Calculated properties

[r2SCAN] amorphous InGaZnO4 generated with a cooling rate of 3 K/ps, Ga atom (bonded to 4 O; 3.92 Å from the defect) at an O vacancy holding one H (charge +1; as H on metal; the missing O was bonded to 2 Ga and 1 Zn; nearest metals Ga at 1.7 Å, Zn at 1.8 Å, Ga at 2.1 Å, Zn at 3.6 Å and In at 3.6 Å) (remark: not checked against measurements; a learned potential made the glass; includes a lasting rearrangement of the glass; without the cell's charged background, about 0.2 eV higher per unit of positive charge; with the core hole its sign may differ): ΔEB(Ga 1s, initial state) with respect to the pristine-film Ga average = 0.30 eV, initial-state Ga 1s core-level binding energy shift relative to the same atom in the defect-free structure = -0.09 eV